Computed values

## the reaction SiCl4* → SiCl3* + Cl* on Ni-terminated δ-Ni2Si(100) (axes b < a < c) precovered with 15.3 Si per nm², 1.05 nm² cell
harmonic transition-state theory on optB88-vdW//rev-vdW-DF2 results
remark: the same calculation in rev-vdW-DF2 missed its lab check on clean surfaces' barriers
base-10 logarithm of the forward reaction rate constant in s⁻¹ at 200 °C: 4.9
base-10 logarithm of the forward reaction rate constant in s⁻¹ at 300 °C: 6.2
base-10 logarithm of the forward reaction rate constant in s⁻¹ at 400 °C: 7.1
300 °C reverse rate constant per site at unit coverages, log10(k/s⁻¹): -1.7
log10 of the reactive sticking coefficient at 300 °C: -4.7

## dissociation of adsorbed CN into C* and N* on Rh(100)
harmonic transition-state theory on rev-vdW-DF2 results
remark: this method missed its lab check on barriers
base-10 logarithm of the forward reaction rate constant in s⁻¹ at 200 °C: -4.5
base-10 logarithm of the forward reaction rate constant in s⁻¹ at 300 °C: -1.5
base-10 logarithm of the forward reaction rate constant in s⁻¹ at 400 °C: 0.6
300 °C reverse rate constant per site at unit coverages, log10(k/s⁻¹): -6.7

## adsorbed CH3CHCH3 → adsorbed CH3CCH3 + adsorbed H on η2-CuAl(001) with Al/Cu termination, lattice axes labelled so that b < c < a
harmonic transition-state theory on r²SCAN+rVV10//rev-vdW-DF2 results
remark: the same calculation in rev-vdW-DF2 missed its lab check on barriers
base-10 logarithm of the forward reaction rate constant in s⁻¹ at 200 °C: -2.3
base-10 logarithm of the forward reaction rate constant in s⁻¹ at 300 °C: 0.4
base-10 logarithm of the forward reaction rate constant in s⁻¹ at 400 °C: 2.4
300 °C reverse rate constant per site at unit coverages, log10(k/s⁻¹): 7.5

## reaction Ir(cyclo[CCH2CH2CHCHCH2CH2CH])(MeCp)* → Ir(MeCp)* + cyclo[CCH2CH2CHCHCH2CH2CH]* on Ir(111) precovered with 3.7 N per nm², 1.61 nm² cell
harmonic transition-state theory on optB88-vdW//rev-vdW-DF2 results
remark: the same calculation in rev-vdW-DF2 missed its lab check on clean surfaces' barriers; an adsorbate's ring lies on the surface, and has nearly left its metal; DFT didn't follow the whole path
base-10 logarithm of the forward reaction rate constant in s⁻¹ at 200 °C: -5.4
base-10 logarithm of the forward reaction rate constant in s⁻¹ at 300 °C: -2.0
base-10 logarithm of the forward reaction rate constant in s⁻¹ at 400 °C: 0.3

## reaction Mo(N(CH3)2)4* + H* → Mo(N(CH3)2)3* + HN(CH3)2* on Mo(321)
harmonic transition-state theory on r²SCAN+rVV10//rev-vdW-DF2 results
remark: the same calculation in rev-vdW-DF2 missed its lab check on barriers; the barrier may be far too high, as the path may not begin at the reactant's lowest pose; only an estimate, as no saddle converged
log10 k_fwd (s⁻¹ per site, unit coverages) at 200 °C: 1.8
log10 k_fwd (s⁻¹ per site, unit coverages) at 300 °C: 3.8
log10 k_fwd (s⁻¹ per site, unit coverages) at 400 °C: 5.2
300 °C reverse rate constant per site at unit coverages, log10(k/s⁻¹): -5.2

## surface decomposition of CNH* to CN* + H* on the Al termination of NiAl(100)
harmonic transition-state theory on r²SCAN+rVV10//rev-vdW-DF2 results
remark: the same calculation in rev-vdW-DF2 missed its lab check on barriers
base-10 logarithm of the forward reaction rate constant in s⁻¹ at 200 °C: -4.1
base-10 logarithm of the forward reaction rate constant in s⁻¹ at 300 °C: -1.0
base-10 logarithm of the forward reaction rate constant in s⁻¹ at 400 °C: 1.2
300 °C reverse rate constant per site at unit coverages, log10(k/s⁻¹): -1.3

## elementary step HI_ad → H_ad + I_ad on the Ru(0001) surface in the presence of 2.9 coadsorbed CH2CHCH2 per nm², 1.02 nm² cell
harmonic transition-state theory on r²SCAN+rVV10//rev-vdW-DF2 results
remark: the same calculation in rev-vdW-DF2 missed its lab check on clean surfaces' barriers
base-10 logarithm of the forward reaction rate constant in s⁻¹ at 200 °C: 10.4
base-10 logarithm of the forward reaction rate constant in s⁻¹ at 300 °C: 10.8
base-10 logarithm of the forward reaction rate constant in s⁻¹ at 400 °C: 11.1
300 °C reverse rate constant per site at unit coverages, log10(k/s⁻¹): -11.1

## reaction Hf(NH3)CpCl* → Hf(NH2)CpCl* + H* on Hf/N-terminated HfN(100)
harmonic transition-state theory on r²SCAN+rVV10//rev-vdW-DF2 results
remark: the same calculation in rev-vdW-DF2 missed its lab check on barriers; the barrier may be too low, as DFT didn't follow the whole path
base-10 logarithm of the forward reaction rate constant in s⁻¹ at 200 °C: 8.1
base-10 logarithm of the forward reaction rate constant in s⁻¹ at 300 °C: 9.0
base-10 logarithm of the forward reaction rate constant in s⁻¹ at 400 °C: 9.6
300 °C reverse rate constant per site at unit coverages, log10(k/s⁻¹): -9.6

## ring opening of adsorbed cyclo[C(CC)CCCHCH] to adsorbed CHCHC(CC)CC on the mixed Al/Ru-terminated RuAl(110) surface
harmonic transition-state theory on RPBE//rev-vdW-DF2 results
base-10 logarithm of the forward reaction rate constant in s⁻¹ at 200 °C: -1.6
base-10 logarithm of the forward reaction rate constant in s⁻¹ at 300 °C: 1.1
base-10 logarithm of the forward reaction rate constant in s⁻¹ at 400 °C: 2.9
log10(k_−1/s⁻¹), reverse step, T = 300 °C: 6.8

## dissociation of adsorbed Co(CO)4 into adsorbed Co(CO)3 and CO on the Al/Co-terminated CoAl(110) surface bearing 4.4 H atoms per nm², 0.91 nm² cell
harmonic transition-state theory on rev-vdW-DF2 results
remark: this method missed its lab check on clean surfaces' barriers; it may split as it lands; may be too fast, as any rise to the separated fragments isn't counted
base-10 logarithm of the forward reaction rate constant in s⁻¹ at 200 °C: 12.3
base-10 logarithm of the forward reaction rate constant in s⁻¹ at 300 °C: 12.4
base-10 logarithm of the forward reaction rate constant in s⁻¹ at 400 °C: 12.4

## the reaction cyclo[C(CH2CH3)(SiH)CHCHCHCH]* → cyclo[C(CH2CH3)(Si)CHCHCHCH]* + H* on Co/Si-terminated CoSi2(110)
harmonic transition-state theory on r²SCAN+rVV10//rev-vdW-DF2 results
remark: the same calculation in rev-vdW-DF2 missed its lab check on barriers
base-10 logarithm of the forward reaction rate constant in s⁻¹ at 200 °C: 10.0
base-10 logarithm of the forward reaction rate constant in s⁻¹ at 300 °C: 10.8
base-10 logarithm of the forward reaction rate constant in s⁻¹ at 400 °C: 11.5
300 °C reverse rate constant per site at unit coverages, log10(k/s⁻¹): 7.3

## the reaction Zr(C2H4)Cl3* → ZrCl3* + C2H4* on Al-terminated D023-ZrAl3(110)
harmonic transition-state theory on RPBE//rev-vdW-DF2 results
base-10 logarithm of the forward reaction rate constant in s⁻¹ at 200 °C: 1.7
base-10 logarithm of the forward reaction rate constant in s⁻¹ at 300 °C: 3.7
base-10 logarithm of the forward reaction rate constant in s⁻¹ at 400 °C: 5.1
300 °C reverse rate constant per site at unit coverages, log10(k/s⁻¹): 6.0

## the reaction Ti(N(CH3)2)4* → Ti(N(CH3)2)3* + N(CH3)2* on Si-terminated C54-TiSi2(111) precovered with 8.8 Si per nm², 1.82 nm² cell
harmonic transition-state theory on RPBE//rev-vdW-DF2 results
remark: the barrier may be far too high, as the path may not begin at the reactant's lowest pose; the search may have missed a lower arrangement of the layer; the reactant is unbound in this method, so this means little
base-10 logarithm of the forward reaction rate constant in s⁻¹ at 200 °C: 1.1
base-10 logarithm of the forward reaction rate constant in s⁻¹ at 300 °C: 3.0
base-10 logarithm of the forward reaction rate constant in s⁻¹ at 400 °C: 4.3

## MoCl4* → MoCl3* + Cl* on the Si-terminated tetragonal MoSi2(112) surface with 6.5 CH3/nm² preadsorbed, 1.24 nm² cell
harmonic transition-state theory on r²SCAN+rVV10//rev-vdW-DF2 results
remark: the same calculation in rev-vdW-DF2 missed its lab check on clean surfaces' barriers; the surface itself rearranges; the layer rearranges into a higher form than its reference, and a lower one may exist; the layer has a lower arrangement that the search missed; may include a further rebuilding of the surface; may be too fast, as any rise to the separated fragments isn't counted
base-10 logarithm of the forward reaction rate constant in s⁻¹ at 200 °C: 7.5
base-10 logarithm of the forward reaction rate constant in s⁻¹ at 300 °C: 8.4
base-10 logarithm of the forward reaction rate constant in s⁻¹ at 400 °C: 9.0

## the reaction TiCpCl2* → TiCl2* + (Cp)* on Si/Ti-terminated Ti5Si3(0001)
harmonic transition-state theory on r²SCAN+rVV10//rev-vdW-DF2 results
remark: the same calculation in rev-vdW-DF2 missed its lab check on barriers; run without spin, with rev-vdW-DF2's change with spin added; the program warned about an electronic state; an adsorbate's ring lies on the surface, and has nearly left its metal
base-10 logarithm of the forward reaction rate constant in s⁻¹ at 200 °C: 5.9
base-10 logarithm of the forward reaction rate constant in s⁻¹ at 300 °C: 7.1
base-10 logarithm of the forward reaction rate constant in s⁻¹ at 400 °C: 7.9

## loss of one O atom from adsorbed CCHCH2O to the Pt(111) surface, leaving CH2CHC* and O*
harmonic transition-state theory on rev-vdW-DF2 results
remark: this method missed its lab check on barriers
base-10 logarithm of the forward reaction rate constant in s⁻¹ at 200 °C: 1.6
base-10 logarithm of the forward reaction rate constant in s⁻¹ at 300 °C: 3.6
base-10 logarithm of the forward reaction rate constant in s⁻¹ at 400 °C: 5.1
300 °C reverse rate constant per site at unit coverages, log10(k/s⁻¹): 2.5

## Nb(CH3)3Cl2* dissociation to Nb(CH3)3Cl* + Cl* over Si-precovered, Si-terminated NbSi2(10-12) (13.7 adatoms/nm²), 1.53 nm² cell
harmonic transition-state theory on rev-vdW-DF2 results
remark: this method missed its lab check on clean surfaces' barriers; an adsorbed state may be short-lived; a ligand has nearly left the adsorbed molecule; the layer has a lower arrangement that the search missed; the barrier may be too high, as the path starts above the reactants' lowest state; may be too fast, as any rise to the separated fragments isn't counted
base-10 logarithm of the forward reaction rate constant in s⁻¹ at 200 °C: 3.4
base-10 logarithm of the forward reaction rate constant in s⁻¹ at 300 °C: 4.9
base-10 logarithm of the forward reaction rate constant in s⁻¹ at 400 °C: 5.9

## step NH2* + O* → NH* + OH* on Ni2Al3(10-11) with Al termination
harmonic transition-state theory on rev-vdW-DF2 results
remark: this method missed its lab check on barriers
log10 k_fwd (s⁻¹ per site, unit coverages) at 200 °C: 1.6
log10 k_fwd (s⁻¹ per site, unit coverages) at 300 °C: 3.5
log10 k_fwd (s⁻¹ per site, unit coverages) at 400 °C: 4.9
300 °C reverse rate constant per site at unit coverages, log10(k/s⁻¹): 9.3

## reaction Pt(CH3)3(Cp)* → Pt(CH3)3* + (Cp)* on Si-terminated PtSi(011) (axes b < a < c) precovered with 3.8 CH3 per nm², 1.58 nm² cell
harmonic transition-state theory on r²SCAN+rVV10//rev-vdW-DF2 results
remark: the same calculation in rev-vdW-DF2 missed its lab check on clean surfaces' barriers; the barrier may be too high, as the path starts above the reactants' lowest state; the saddle has no imaginary mode on a rigid slab; may be too fast, as any rise to the separated fragments isn't counted; further bonds break past the saddle
base-10 logarithm of the forward reaction rate constant in s⁻¹ at 200 °C: -1.5
base-10 logarithm of the forward reaction rate constant in s⁻¹ at 300 °C: 1.1
base-10 logarithm of the forward reaction rate constant in s⁻¹ at 400 °C: 2.8
log₁₀ of the reaction probability per gas-surface collision at 300 °C, without blocking by the layer: -2.3

## reaction Ti(CH3CH(CH2)CH3)CpCl2* → Ti(CH3C(CH2)CH3)CpCl2* + H* on Al-terminated Al3Ti(110)
harmonic transition-state theory on optB88-vdW//rev-vdW-DF2 results
remark: the same calculation in rev-vdW-DF2 missed its lab check on barriers; an adsorbate's ring lies on the surface, and has nearly left its metal; the barrier may be too low, as DFT didn't follow the whole path
base-10 logarithm of the forward reaction rate constant in s⁻¹ at 200 °C: 6.4
base-10 logarithm of the forward reaction rate constant in s⁻¹ at 300 °C: 7.5
base-10 logarithm of the forward reaction rate constant in s⁻¹ at 400 °C: 8.3

## cyclo[C(CH2CH3)(SiI2)CHCHCHCH]* + * → cyclo[C(CH2CH3)(SiI)CHCHCHCH]* + I* on Ni/Si-terminated NiSi(010), Miller indices referred to axes with b < a < c
harmonic transition-state theory on optB88-vdW//rev-vdW-DF2 results
remark: the same calculation in rev-vdW-DF2 missed its lab check on barriers
base-10 logarithm of the forward reaction rate constant in s⁻¹ at 200 °C: 9.9
base-10 logarithm of the forward reaction rate constant in s⁻¹ at 300 °C: 10.4
base-10 logarithm of the forward reaction rate constant in s⁻¹ at 400 °C: 10.7
300 °C reverse rate constant per site at unit coverages, log10(k/s⁻¹): 7.2